DFT results

We ran r2SCAN on Al1 Ge1 O5 Y1 (Pbam, orthorhombic) and found that its percent a-axis strain at 1% volumetric strain is 0.44, its Δb/b (%) per 1% ΔV/V is 0.27 and its % change in c per 1% change in cell volume is 0.29.

We ran r2SCAN on intermetallic LaPdSn2 (Cmcm, orthorhombic) and found that its percent a-axis strain at 1% volumetric strain is 0.53, its Δb/b (%) per 1% ΔV/V is 0.13 and its % change in c per 1% change in cell volume is 0.34.

When YAg3P2S8 (C2/c) is calculated with r2SCAN, the percent a-axis strain at 1% volumetric strain is 0.52, the Δb/b (%) per 1% ΔV/V is 0.30 and the % change in c per 1% change in cell volume is 0.22.

We ran r2SCAN on intermetallic SrPdZn (Pnma, orthorhombic) and found that its percent a-axis strain at 1% volumetric strain is 0.45, its Δb/b (%) per 1% ΔV/V is 0.25 and its % change in c per 1% change in cell volume is 0.30.

When Sr3Al3TaSi2O14 (P321) is calculated with r2SCAN, the percent a-axis strain at 1% volumetric strain is 0.39 and the % change in c per 1% change in cell volume is 0.23.

We ran r2SCAN on beta-HfMo2O8 (C2/c) and found that its percent a-axis strain at 1% volumetric strain is -0.03, its Δb/b (%) per 1% ΔV/V is 0.73 and its % change in c per 1% change in cell volume is 0.33.

When CoSn3 (Cmce) is calculated with r2SCAN, the percent a-axis strain at 1% volumetric strain is 0.53, the Δb/b (%) per 1% ΔV/V is 0.25 and the % change in c per 1% change in cell volume is 0.23.

When the calcium nickel germanide CaNiGe (P4/nmm, tetragonal) is calculated with r2SCAN, the percent a-axis strain at 1% volumetric strain is 0.28 and the % change in c per 1% change in cell volume is 0.44.